{"formula": "H-terminated diamond(111) (one H per surface C atom)", "case": "band of the antisymmetric Hf-Cl stretch of Cl bonded to Hf (2 modes per cell) at the reacting site after the step C-H* + HfCl4 → C-HfCl3* + HCl, 0.9 nm² supercell", "xc": "r2SCAN+rVV10", "remark": "the product may have lower forms", "average length of the bonds undergoing the stretching vibration [Å]": 2.322, "Cartesian IFC between the bonded atoms in the bond direction [eV/Å²]": 14.8}
{"formula": "clean Si(001)-2×1", "case": "band of the symmetric Si-H stretch of SiH3 bonded to Ge (one mode per cell) at the reacting site after the step SiH4(g) → SiH3* + H* (at neighbouring atoms of two dimers in one row (bare Ge and bare Ge)), 2.4 nm² cell", "xc": "DFT-PBEsol", "remark": "the product may have lower forms", "average length of the bonds undergoing the stretching vibration [Å]": 1.498}
{"formula": "pristine β-Si₃N₄(0001)", "case": "band of the N-C stretch of CH3 bonded to N (mixed with the C-C stretch of CH3 bonded to C; skeletal bend at Si bonded to four N; the lower in wavenumber of 2 such; one mode per cell) at the reacting site after the step Hf(NEtMe)4 → Hf(NEtMe)3* + NEtMe*, 1.5 nm² supercell", "xc": "DFT-PBEsol", "remark": "the product may have lower forms", "average length of the bonds undergoing the stretching vibration [Å]": 1.487}
{"formula": "amorphous SiO2 with 4.1 OH per nm²", "case": "band of the O-H stretch of weakly hydrogen-bonded OH bonded to Si (one mode per cell) at the reacting site after the step O-H* + Si2Cl6 → O-Si(SiCl3)Cl2* + HCl (SiCl3 = trichlorosilyl), 1.5 nm² cell", "xc": "rev-vdW-DF2", "remark": "one small patch, and a learned potential made the glass; the product may have lower forms", "average length of the bonds undergoing the stretching vibration [Å]": 0.978}
{"formula": "Ge(110) covered with hydrogen except at the reacting site", "case": "band of the S-H stretch of SH bonded to Ge (one mode per cell) at the reacting site after the step H2S(g) → SH* + H* (at two bonded surface atoms (bare Ge and bare Ge)), 1.4 nm² supercell", "xc": "rev-vdW-DF2", "remark": "the product may have lower forms", "average length of the bonds undergoing the stretching vibration [Å]": 1.358}
{"formula": "hydroxylated α-Al₂O₃(0001) surface with 15.3 bridging OH groups per nm²", "case": "band of the antisymmetric Mo-F stretch of F bonded to Mo (mixed with the Mo-O stretch of OH bonded to Mo; bend of OH bonded to two Al; the higher in wavenumber of 2 such; one mode per cell) at the reacting site after the step O-MoF5* + H2O → O-MoF4(OH)* + HF (earlier: MoF6 binds at O-H and loses F as HF), 1.4 nm² supercell", "xc": "r2SCAN+rVV10", "remark": "the product may have lower forms", "average length of the bonds undergoing the stretching vibration [Å]": 1.874, "Cartesian IFC between the bonded atoms in the bond direction [eV/Å²]": 20.1}
{"formula": "HfO₂(-111) (monoclinic, hydroxylated, terminal OH 2.3/nm², bridging OH 2.3/nm²)", "case": "band of the antisymmetric C-H stretch of CH3 bonded to Si (6 modes per cell) at the reacting site after the step O-H* + SiMe3Cl → O-SiMe3* + HCl, 1.3 nm² supercell", "xc": "DFT-PBEsol", "remark": "the product may have lower forms", "average length of the bonds undergoing the stretching vibration [Å]": 1.105}